SevenNet-l3i5 (machine-learned potential) gives Nb4InC3 in P63/mmc, No. 194 (+1.6% uniaxial strain along [0001]) a V/N of 14 Å³ per atom.
Stillinger-Weber (force field) predicts that Cd4HgSe2Te3 in Imm2 (-1% biaxial strain in the (100) plane) has a V/N of 31 Å³ per atom.